First-principles data

With r2SCAN+U shifted to the HSE06 gap, we obtain for Ba2AlCr2F11 (P32) a photon energy hν at the 1 per micron onset of direct absorption of 6.07 eV, a calculated absorption threshold measured from the band-gap energy of 1.37 eV, a photon energy hν at the 10 per micron onset of direct absorption of 9.16 eV, an absorption coefficient at 589 nm from direct transitions of 0.00 per μm and a η_max of an ideal 0.5 μm thick solar cell (direct transitions only) of 0.0 %.